First-principles data

At the RPBE//rev-vdW-DF2 level, the reaction NiCp(NO)* → Ni(cyclo[CCHCHCHCH])(NO)* + H* on Al-terminated Ni2Al3(10-11) (remark: it probably has a faster way to split; only an estimate, as no saddle converged; further bonds break past the saddle) shows an intrinsic activation energy of the surface step, from the adsorbed reactant of 0.77 eV and a saddle-point energy with respect to the gaseous reactant of -1.14 eV.

At the DD-r²SCAN level, a Fe atom occupying a Ga lattice site next to a Sn atom occupying a Ga lattice site in GaN (ground-state structure at each charge state q) (remark: not checked against measurements) shows a relaxation volume of the defect with charge +1, electron chemical potential at the VBM of 7.8 Å³, an Ω_rel for q = +1 with E_F at the conduction-band minimum of 13.8 Å³, a dE_f/dε_∥ ((001) biaxial strain, tension positive, charge state +1, E_F = E_VBM) of -193 meV/%, a rate of change of the formation energy with uniaxial-stress tensile strain along [100], q = +1, Fermi energy at the valence band edge, lowest value over orientations of -65 meV/% and a max. dE_f/dε over orientations (uniaxial stress ∥ [100], tensile ε > 0, q = +1, E_F = E_VBM) of -64 meV/%.

At the HSE06 on r²SCAN+rVV10 geometries level, polar orthorhombic (Pca21) ZrO2 with La on 6.25% of the cation sites and compensating vacancies on 1.56% of the O sites ((111) film at -3% biaxial strain, one quasi-random Zr30La2O63 cell, uniform polarization reversal with oxygen crossing the cation planes, through Pbcm) (remark: not checked against measurements) shows an energy barrier for polarization reversal of 132.9 meV per formula unit.

At the r²SCAN+rVV10 level, a 3-atom Fe cluster on bare NiSi(010), in the setting Pnma, whose b is the shortest axis (best structure found, including reacted configurations) (remark: may include a change of the surface itself; it reacts with the surface, and a lower structure may well be missing; the thin slab distorts; the surface is metastable, as it has a lower form) shows a shortest Fe-Fe internuclear distance in the cluster of 2.44 Å, a shortest adsorbate–Si(surface) distance of 2.28 Å, a Q_Bader of the cluster of 0.64 e, a net spin magnetization of the cluster by Hirshfeld partitioning of 7.7 Bohr magnetons and an E_adh, frozen free-cluster reference (positive = bound) of 12.20 eV.

At the harmonic transition-state theory on RPBE//rev-vdW-DF2 level, adsorbed (CH3)2NNH2 → adsorbed CH3N(CH2)NH2 + adsorbed H on Ru(0001) bearing 1.9 adsorbed chd per nm² (1.59 nm² cell, chd: 1,3-cyclohexadiene) (remark: may be too fast, as any rise to the separated fragments isn't counted; the reactant is unbound in this method, so this means little) shows a log10 k_fwd (s⁻¹) at 200 °C of 5.7, a log10 k_fwd (s⁻¹) at 300 °C of 6.9 and a log10 k_fwd (s⁻¹) at 400 °C of 7.7.

According to DFT (r2SCAN), a Ga atom (bonded to 4 O; 3.12 Å from the defect) at an O vacancy (charge 0; the missing O was bonded to 3 Ga; nearest metals Ga at 1.4 Å, Ga at 1.6 Å, Ga at 2.3 Å, Ga at 3.1 Å and Ga at 3.6 Å) in amorphous Ga2O3 (remark: not checked against measurements; a learned potential made the glass; with the core hole its sign may differ) has an initial-state Ga 1s core-level binding energy shift relative to the Ga average in the defect-free film of 0.10 eV and an initial-state Ga 1s core-level binding energy shift relative to the same atom in the defect-free structure of 0.09 eV.

At the optB86b-vdW on r²SCAN geometries level, Cd migration by the vacancy mechanism in MoC (P-6m2) (on C's site, paired with a vacancy of C) (remark: not checked against measurements; the host rearranges differently round the pair and the lone vacancy) shows a vacancy–solute binding energy, positive for attraction of 0.59 eV.

According to DFT (r2SCAN), Pd at the coincidence interface of Ru(0001) with β-Si3N4(0001) (substituting on the most compressed Ru site, one solute atom per 1.58 nm², matched at 25:3 surface cells, rotated by 30°, Si3N4 strained by 2.6% and 2.6%) (remark: not checked against measurements; an idealized interface, with no sites tried inside the Si3N4) has a segregation energy from substitutional solution in bulk ruthenium (negative when the solute is bound) of -0.14 eV.

According to r²SCAN molecular dynamics, the recoil ejection of WH from the surface of initially bare W(110), then modified (added H: 7.1 per nm²) (kick along the outward normal to the group WH as a whole with ligands that it shared with its neighbours, which has 10 W-W, 2 W-H and 2 H-W bonds to the surface and whose W lies 1.07 Å below the highest atom, 0.85 nm² cell at 0 K) (remark: this method missed its lab check on differences between elements' cohesive energies; it probably has to squeeze past another atom) has a threshold recoil energy (at which the W leaves as W) of 10.9 eV.

At the optB88-vdW on rev-vdW-DF2 geometries level, an ordered monolayer of the phosphonic acid C11H26NO3P (R-PO(OH)2 → RPO3H* + ½ H2, R = 11-aminoundecyl) on bare RuAl(110) (3.19 molecules per nm², 2 per cell) (remark: not checked against measurements; r2SCAN+rVV10's magnetism here may be an artefact) shows an average reaction energy per adsorbate (uncoated surface and gas as reference, negative = favourable) of -3.45 eV.

According to hybrid DFT (HSE06), interstitial O atom in the vicinity of the a-Al2O3/a-SiO2 interface (depth 0.5 Å in amorphous Al2O3 measured from interface 2, bonds to 1 O and 1 Si in the +1 charge state and to 1 Al and 1 Si in the -2 state) (remark: one site in one model) has a spin-only total magnetic moment of the supercell, charge state +1 of 1 Bohr magnetons, a minimum bond length at the O atom (O–O bond), charge state +1 of 1.307 Å, an intrinsic atomic orbital (IAO) partial charge of O in charge state +1 of -0.22 e and a maximum Hirshfeld spin moment on a single atom (O), charge state +1 of 0.54 Bohr magnetons.

According to hybrid DFT (HSE06), a Mg atom occupying an Al lattice site next to the O vacancy in α-Al2O3 (R-3c) (total magnetic moment 0 μB for q = +1 and 1 μB for q = 0) (remark: such values missed their lab check) has a 0 K emission peak width (FWHM) for capture of a CBM electron by the +1 charge state of 0.76 eV and a full width at half maximum of the emission band at 0 K for hole capture at charge 0 of 0.76 eV.

According to rev-vdW-DF2, the band of the Si-O stretch of O bonded to three Mg and Si (mixed with the symmetric Mg-O stretch of O bonded to three Mg and Si; one mode per cell) at the reacting site after the step O-H* + SiMe3(NMe2) → O-SiMe3* + HNMe2 on hydroxylated MgO(111) with 13.1 bridging OH groups per nm² (cell area 0.9 nm²) (remark: not checked against measurements; the product may have lower forms) has an infrared intensity per cell for polarization perpendicular to the surface of 130 km/mol.

According to harmonic transition-state theory on r²SCAN+rVV10//rev-vdW-DF2, the reaction Rh(hfac)(CO)2* → Rh(hfac)(CO)* + CO* on Rh(211) precovered with 5.6 Al per nm² (1.78 nm² cell, hfac: hexafluoroacetylacetonate) (remark: the same calculation in rev-vdW-DF2 missed its lab check on clean surfaces' barriers; it may split as it lands; the slab's lower magnetic state isn't used; may be too fast, as any rise to the separated fragments isn't counted) has a log10 k_fwd (s⁻¹) at 200 °C of 10.4, a log10 k_fwd (s⁻¹) at 300 °C of 10.8 and a log10 k_fwd (s⁻¹) at 400 °C of 11.1.

At the RPBE on r²SCAN geometries level, one impact of a neutral 25 eV Xe atom on F-terminated Si(100)-(2×1) (one F per dimer atom) (along the normal, straight-in line passing 1.31 Å from Si (z = −2.5 Å) and 0.63 Å from Si (z = −3.9 Å), z from the top, slab at 0 K, when the projectile feels its largest force) (remark: not checked against measurements; one trajectory, not a mean) shows a potential energy change ΔE_pot from the resting slab and far-off projectile of 10.92 eV.

According to rev-vdW-DF2//r²SCAN+rVV10, the reaction O-H* + O-Ta(NMe2)4* → (O)2Ta(NMe2)3* + HNMe2 (later ligand exchange; following O-H* + Ta(NMe2)5 → O-Ta(NMe2)4* + HNMe2; the grafted Ta is bonded to one O of the surface) on hydroxylated hexagonal La2O3(0001) surface with 10.0 OH/nm² (1.20 nm² surface cell) (remark: not checked against measurements) has a net reaction energy to the desorbed, separated products of 0.88 eV, a best-site reaction energy, products separated of -0.46 eV, a reaction energy to the adsorbed products, before desorption of 0.05 eV and an energy of desorption of the gaseous product of 0.83 eV.